Simulation summary

## N on Si's site near the interface of pseudomorphic Si0.75Ge0.25 on Si(001), distance from interface 1 into the Si0.75Ge0.25: 7.9 Å
TASK results
remark: one site in one model; shallow levels aren't counted
stable charge with the Fermi level at the VBM of Si0.75Ge0.25: 0.00 e
stable charge with the Fermi level at the CBM of Si0.75Ge0.25: -1 e

## Si vacancy near the SiO2/Si0.75Ge0.25(110) interface (Si0.75Ge0.25 strained to Si), d_int = 0.8 Å in Si0.75Ge0.25 (interface #1), 1NN shell: 1 O, 3 Si
HISS results
remark: one site in one model; shallow levels aren't counted; includes a wider rearrangement of the stack; a charge may be bound only by the small cell
stable charge with the Fermi level at the VBM of Si0.75Ge0.25: 1 e
stable charge with the Fermi level at the CBM of Si0.75Ge0.25: -1 e